First-principles data

At the r²SCAN level, gadolinium substituting for hafnium (GdHf) in ordered Hf$_{0.5}$Zr$_{0.5}$O$_2$ (space group P2$_1$) (ordered alloy) shows a distance between Gd and its nearest neighbor O in the 0 charge state of 2.17 angstrom and an off-center distance of the Gd dopant, charge state 0 of 0.07 angstrom.

According to DD-RSH-CAM, gadolinium substituting for aluminum (GdAl) in rhombohedral lanthanum aluminate has a distance between Gd and its nearest neighbor O in the +1 charge state of 2.14 angstrom, an off-center distance of the Gd dopant, charge state +1 of 0.09 angstrom, a distance between Gd and its nearest neighbor O in the 0 charge state of 2.14 angstrom and an off-center distance of the Gd dopant, charge state 0 of 0.00 angstrom.

At the r²SCAN level, Gd on Y's site in YAG (Y3Al5O12) (space group Ia-3d) (remark: this charge state isn't settled) shows a distance between Gd and its nearest neighbor O in the +1 charge state of 2.28 angstrom and an off-center distance of the Gd dopant, charge state +1 of 0.02 angstrom.